amorphous InGaZnO4 (cooled at 3 K/ps), O atom (bonded to 1 In, 1 Ga and 2 Zn; 2.84 Å from the defect) at an O vacancy holding one H (charge +1; as H on metal; the missing O was bonded to 3 In and 1 Zn; nearest metals In at 2.1 Å, In at 2.1 Å, In at 2.5 Å, Zn at 2.7 Å and Ga at 3.1 Å)
functional: HSE06 on r2SCAN geometries
remark: such values missed their lab check; a learned potential made the glass; the sign means little, as η is near 1
C_Q (e²qQ/h) of ¹⁷O: 2.51 MHz